First-principles data

r2SCAN meta-GGA predicts that rhombohedral C$_3$CrNb$_3$ [R3m] (-0.75% biaxial strain parallel to (0001)) has a strain normal to the (0001) plane of 0.541 %.
DFT (PBEsol) predicts that In2Al3P5 [R3m] (+2% biaxial strain in the (0001) plane) has a strain normal to the (0001) plane of -1.115 %.
HSE06+D3 gives rhombohedral ZnIn$_2$Se$_4$ (zinc indium selenide) [R3m] (+3% biaxial strain parallel to (0001)) a strain normal to the (0001) plane of -2.506 %.
r2SCAN meta-GGA predicts that Ga5Al2P3Sb4 [R3m] (+2% biaxial strain in the (0001) plane) has a strain normal to the (0001) plane of -0.883 %.
rev-vdW-DF2 predicts that Mo4S3SeTe4 [P3m1] (+3% biaxial strain in the (0001) plane) has a strain normal to the (0001) plane of -1.600 %.
r2SCAN meta-GGA predicts that hexagonal GePtZn$_2$ [P6$_3$/mmc] (-3% biaxial strain parallel to (0001)) has a strain normal to the (0001) plane of 1.565 %.
HSE06 hybrid DFT gives rhombohedral AcBiCd$_2$O$_6$ [R3] (-1.2% biaxial strain parallel to (0001)) a strain normal to the (0001) plane of 1.380 %.
r2SCAN meta-GGA predicts that trigonal Ag$_3$Cu$_4$Sn$_3$ [P3m1] (-3% biaxial strain parallel to (0001)) has a strain normal to the (0001) plane of 3.748 %.
rev-vdW-DF2 gives trigonal PtS$_4$Sn [P3m1] (-3% biaxial strain parallel to (0001)) a strain normal to the (0001) plane of 3.401 %.
rVV10 gives rhombohedral Sn$_2$Te$_3$ [R$\bar{3}$m] (+1.5% biaxial strain parallel to (0001)) a strain normal to the (0001) plane of -2.313 %.
r2SCAN meta-GGA gives rhombohedral Mg$_2$Pt$_3$Sc$_2$ [R$\bar{3}$m] (+3% biaxial strain parallel to (0001)) a strain normal to the (0001) plane of -2.495 %.
r2SCAN meta-GGA predicts that trigonal Al$_2$C$_2$CrTa$_3$ [P3m1] (+1% biaxial strain parallel to (0001)) has a strain normal to the (0001) plane of -0.771 %.
HSE06 hybrid DFT predicts that rhombohedral GeLiNaO$_6$Te [R3] (+1% biaxial strain parallel to (0001)) has a strain normal to the (0001) plane of -0.476 %.
r2SCAN meta-GGA predicts that trigonal AuPd$_2$Te$_6$ [P$\bar{3}$1m] (+2.4% biaxial strain parallel to (0001)) has a strain normal to the (0001) plane of -2.742 %.
r2SCAN+D3(BJ) gives hexagonal F$_4$O$_2$Os [P6$_1$] (+1.5% biaxial strain parallel to (0001)) a strain normal to the (0001) plane of -0.484 %.
r2SCAN meta-GGA gives rhombohedral Ni$_2$Se$_3$ [R$\bar{3}$] (-0.5% biaxial strain parallel to (0001)) a strain normal to the (0001) plane of 0.623 %.
r2SCAN meta-GGA predicts that hexagonal GaN$_2$NiZr$_4$ [P$\bar{6}$m2] (+0.75% biaxial strain parallel to (0001)) has a strain normal to the (0001) plane of -0.883 %.
r2SCAN meta-GGA gives TaMoCN [P3m1] (-0.5% biaxial strain in the (0001) plane) a strain normal to the (0001) plane of 0.228 %.
DFT (PBEsol) gives rhombohedral Fe$_3$Sn$_2$ [R$\bar{3}$m] (+3% biaxial strain parallel to (0001)) a strain normal to the (0001) plane of -1.845 %.
HSE06 hybrid DFT gives rhombohedral In$_4$P$_4$SeZn [R3m] (+0.8% biaxial strain parallel to (0001)) a strain normal to the (0001) plane of -0.441 %.
r2SCAN meta-GGA gives rhombohedral NbRu$_3$Si$_2$V [R3m] (+1% biaxial strain parallel to (0001)) a strain normal to the (0001) plane of -0.821 %.
r2SCAN meta-GGA gives hexagonal HfZr [P$\bar{6}$m2] (+1% biaxial strain parallel to (0001)) a strain normal to the (0001) plane of -0.633 %.
r2SCAN meta-GGA predicts that rhombohedral Br$_6$MgV [R$\bar{3}$] (-3% biaxial strain parallel to (0001)) has a strain normal to the (0001) plane of 1.958 %.
DFT (PBEsol) predicts that CoNi4Al5 [P3m1] (-2.4% biaxial strain in the (0001) plane) has a strain normal to the (0001) plane of 1.515 %.